DFT (r2SCAN) gives La6Ir3Sb [P21/m] a mean Bader atomic volume of lanthanum of 25.8 Å3, a mean Bader atomic volume of iridium of 35.7 Å3 and a mean Bader atomic volume of antimony of 44.1 Å3.
r2SCAN+rVV10 predicts that Cs2UCd2As4 [C2/m] has a modulus of the U atomic spin moment with SO coupling of 0.16 Bohr magnetons.